DFT results

- Ta2NiGe [P-1, triclinic]: DFT (r2SCAN) avg. Bader charge (Ta) 0.95 e, avg. Bader charge (Ni) -0.97 e, avg. Bader charge (Ge) -0.93 e
- MnWO4 [C2/c, monoclinic]: r²SCAN+U computed E_g 2.48 eV